PBEsol gives Cs8N2BrCl [F-43m, no. 216] (remark: doubtful: the cell and its end members may not have kept one structure) a mixing energy relative to Cs4NBr and Cs4NCl in the P-43m structure of 1.599 meV/atom.